A Si atom (in Cl4Si2; bonded to Cl and Si, and to 2 O of the surface) of the adsorbed product of the step O-H* + O-Si(SiCl3)Cl2* → (O)2Si(SiCl3)Cl* + HCl (earlier: Si2Cl6 binds at O-H and loses Cl as HCl; SiCl3 = trichlorosilyl) on amorphous SiO2 with 4.1 OH per nm² (coverage 0.69 per nm²) was studied in r2SCAN ΔSCF on r2SCAN+rVV10 geometries (remark: not checked against measurements; one small patch, and a learned potential made the glass; the surface is metastable, as it has a lower form; the product may have lower forms), where its Si 2p3/2 binding energy minus that of Si bonded to 3 Cl and Si in gaseous Si2Cl6 equals -0.64 eV, its initial-state Si 2p3/2 CLS vs. Si with 3 Cl and one Si as nearest neighbors in Si2Cl6 vapor equals -0.31 eV and its Si 2p3/2 BE shift due to final-state effects (ref. Si bound to 3 Cl and Si in Si2Cl6 vapour) equals -0.33 eV.
A Si atom (in C3H9Si; bonded to 3 C, and to Ir of the surface) of the adsorbed product of the step SiHMe3 → SiMe3* + H* on clean Ir(111) surface (coverage 0.98 × 10¹⁴ cm⁻²) was studied in r2SCAN ΔSCF on r2SCAN+rVV10 geometries (remark: not checked against measurements; the product may have lower forms), where its core-level Si 2p3/2 binding-energy shift (relative to Si bonded to H and 3 C in gaseous SiHMe3, after adding the adsorbate-free surface's work function) equals -1.60 eV, its initial-state part of the Si 2p3/2 shift (relative to Si bonded to H and 3 C in gaseous SiHMe3, after adding the adsorbate-free surface's work function) equals 1.02 eV and its final-state (screening) part of the Si 2p3/2 shift (relative to Si bonded to H and 3 C in gaseous SiHMe3, after adding the adsorbate-free surface's work function) equals -2.62 eV.
Within r2SCAN ΔSCF on r2SCAN+rVV10 geometries, a Si atom (in C4H12NSi; bonded to 2 H and N, and to O of the surface) of the adsorbed product of the step O-H* + SiH2(NEt2)2 → O-SiH2(NEt2)* + HNEt2 on α-Al2O3 (0001) (hydroxylated, bridging OH: 15.3 nm⁻²) (coverage 0.73 × 10¹⁴ cm⁻²) (remark: not checked against measurements; the product may have lower forms) is found to have a core-level Si 2p3/2 binding-energy shift (relative to Si bonded to 2 H and 2 N in gaseous SiH2(NEt2)2) of -0.59 eV, an initial-state part of the Si 2p3/2 shift (relative to Si bonded to 2 H and 2 N in gaseous SiH2(NEt2)2) of 0.12 eV and a final-state (screening) part of the Si 2p3/2 shift (relative to Si bonded to 2 H and 2 N in gaseous SiH2(NEt2)2) of -0.71 eV.
A Si atom (in SiH3; bonded to 3 H, and to Co and Si of the surface) of reacted Si2H6 (split into SiH3 (on Co) and SiH3 (on Co and Si)) on bare CoSi2(111), ending in a Si-Co-Si trilayer (coverage 0.91 per nm²) was studied in PBEsol ΔSCF on r2SCAN+rVV10 geometries (remark: not checked against measurements; other products may be lower), where its work-function-corrected Si 2p3/2 BE shift (adsorbate-free surface Φ added) relative to Si bonded to 3 H and Si in gas-phase Si2H6 equals -1.47 eV.
A Si atom (in C4H12NSi; bonded to N and 2 C, and to O of the surface) of reacted SiMe2(NMe2)2 (split into C4H12NSi (on Hf and O) and C2H6N (on Hf)) on clean (-111)-oriented monoclinic HfO2 surface (coverage 0.76 × 10¹⁴ cm⁻²) was studied in PBEsol ΔSCF on r2SCAN+rVV10 geometries (remark: not checked against measurements; other products may be lower), where its change in Si 2p3/2 binding energy from that of Si bonded to 2 N and 2 C in bis(dimethylamino)dimethylsilane (BDMADMS) vapour equals 0.79 eV.
Within PBEsol ΔSCF on r2SCAN+rVV10 geometries, a Si atom (bonded to N and 3 C) of intact adsorbed SiMe3(NMe2) on Ru(0001)-(2×2) with 0.25 ML of O in hcp sites (coverage 0.99 × 10¹⁴ cm⁻²) (remark: not checked against measurements; the hole is probably overscreened in this small cell) is found to have a core-level Si 2p3/2 binding-energy shift (relative to Si bonded to N and 3 C in gaseous SiMe3(NMe2), after adding the adsorbate-free surface's work function) of 0.04 eV.
Within PBEsol ΔSCF on r2SCAN+rVV10 geometries, a Si atom (bonded to C and 3 Cl, and to N of the surface) of intact adsorbed Si(nPr)Cl3 on clean TiN(100) (coverage 0.86 × 10¹⁴ cm⁻²) (remark: not checked against measurements; at best metastable, as a reacted form is lower; a bond of the surface opens) is found to have a core-level Si 2p3/2 binding-energy shift (relative to Si bonded to C and 3 Cl in gaseous Si(nPr)Cl3, after adding the adsorbate-free surface's work function) of -3.56 eV.
Within RPBE ΔSCF on r2SCAN+rVV10 geometries, a Si atom (bonded to 2 Cl, and to 2 Ru of the surface) of intact adsorbed SiCl2 on clean RuAl(110) (coverage 1.00 × 10¹⁴ cm⁻²) (remark: not checked against measurements; at best metastable, as a reacted form is lower) is found to have a Si 2p3/2 binding energy shift relative to Si bonded to 2 Cl in gas-phase SiCl2, with the work function of the adsorbate-free surface added of -4.42 eV.
Within PBEsol ΔSCF on r2SCAN+rVV10 geometries, a Si atom (bonded to 2 N and 2 C) of intact adsorbed SiMe2(NMe2)2 on clean W(110) surface (coverage 0.88 × 10¹⁴ cm⁻²) (remark: not checked against measurements; at best metastable, as a reacted form is lower; the hole is probably overscreened in this small cell) is found to have a core-level Si 2p3/2 binding-energy shift (relative to Si bonded to 2 N and 2 C in gaseous SiMe2(NMe2)2, after adding the adsorbate-free surface's work function) of 0.95 eV.
Within HSE06 ΔSCF on r2SCAN+rVV10 geometries, a Si atom (in SiH3; bonded to 3 H, and to N of the surface) of reacted SiH4 (split into SiH3 (on N and Si) and H (on Si)) on pristine β-Si3N4(0001) (coverage 0.67 × 10¹⁴ cm⁻²) (remark: not checked against measurements; the surface is metastable, as it has a lower form; other products may be lower) is found to have a ΔEB(Si 2p3/2) relative to Si bound to 4 H in SiH4(g) of 0.51 eV.
A Si atom (in SiH2; bonded to 2 H, and to 4 Mo of the surface) of the adsorbed product of the step SiH2Cl* → SiH2* + Cl* (earlier: SiH2Cl2 dissociates at its bond to Cl) on clean Mo(110) surface (coverage 0.89 × 10¹⁴ cm⁻²) was studied in RPBE ΔSCF on r2SCAN+rVV10 geometries (remark: not checked against measurements; the product may have lower forms), where its ΔBE(Si 2p3/2) vs. Si bonded to 2 H and 2 Cl in SiH2Cl2(g) after adding Φ of the adsorbate-free surface equals -5.04 eV.
A Si atom (bonded to H and 3 N) of intact adsorbed SiH(NMe2)3 on clean Si(100)-p(2×2) with buckled dimers (coverage 0.85 × 10¹⁴ cm⁻²) was studied in r2SCAN ΔSCF on r2SCAN+rVV10 geometries (remark: not checked against measurements; at best metastable, as a reacted form is lower), where its core-level Si 2p3/2 binding-energy shift (relative to Si bonded to H and 3 N in gaseous SiH(NMe2)3) equals 1.89 eV, its initial-state part of the Si 2p3/2 shift (relative to Si bonded to H and 3 N in gaseous SiH(NMe2)3) equals 3.71 eV and its final-state (screening) part of the Si 2p3/2 shift (relative to Si bonded to H and 3 N in gaseous SiH(NMe2)3) equals -1.82 eV.